HISS + one-dimensional multiphonon theory with HSE06 coupling gives Se on the O site in InGaZnO$_4$ (space group P2/m) (cations ordered, O site, first shell of 2 Ga + 2 Zn with mean distance 2.03 Å, m$_{tot}$ = 1 μB at q = +3 and 0 μB at q = +2, metastable (not lowest-energy) state at q = +3) (remark: one charge is never the lowest (negative U); the carrier changes its orbital on the way; the repulsion is overstated; such values missed their lab check badly, and real capture can be far faster) a direct multiphonon capture cross-section at 300 K (hole capture at charge +2) of 9.3e-23 cm².
DD-r2SCAN + one-dimensional multiphonon theory with HSE06 coupling gives Cr on the Hf site in monoclinic HfO$_2$ (space group P2$_1$/c) (total magnetic moment 2 μB for q = 0 and 3 μB for q = -1) (remark: the host also self-traps holes; other routes probably dominate; such values missed their lab check badly, and real capture can be far faster) a direct multiphonon capture cross-section at 300 K (hole capture at charge -1) of 5.8e-16 cm².
r2SCAN + one-dimensional multiphonon theory with HSE06 coupling gives a Co interstitial in 4H-SiC (overall spin moment 2 μB when the defect charge is +1, 1 μB when it is 0, metastable arrangement when it is +1) (remark: one charge is never the lowest (negative U); other routes probably dominate; such values missed their lab check badly, and real capture can be far faster) a direct multiphonon capture cross-section at 300 K (hole capture at charge 0) of 8.9e-16 cm².
HISS + one-dimensional multiphonon theory with HSE06 coupling predicts that Pd on Si's site in beta-Si3N4 (space group P63/m) (net spin 1 μB at charge +1 and 2 μB at charge 0) (remark: the spin is unsure; such values missed their lab check badly, and real capture can be far faster) has a direct multiphonon capture cross-section at 300 K (hole capture at charge 0) of 7e-15 cm².